crystal	symmetry	case	functional	average volume per atom [Å^3/atom]
W3MoS8	Imm2	+1% uniaxial strain along [100]	PBE+D3(BJ)	17.5